DFT results

Q: What does rSCAN give for a sheet of ScSbSeTe$_{2}$ (remark: doubtful)?
A: The valence band maximum below the vacuum level is 6.13 eV.